{"compound": "K2Mg3Te4 (potassium magnesium telluride)", "space_group": "No. 8", "method": "r2SCAN+rVV10", "energy above the convex hull of competing phases [meV per atom]": 21}